DFT results

BaIr2Sn2 (I4/mmm), (100) surface, 8.9 Å film
functional: DFT (PBEsol)
density of states within about 0.2 eV of the Fermi energy: 0.555 states/eV per atom